DFT results

crystal; symmetry; functional; remark; formation energy [eV/atom]
Ru2SiP; Pmc21; PBEsol; -; -0.7
TaMoS4; P-6m2; optB88-vdW; doubtful: it includes the strain energy of another functional's geometry; -1.1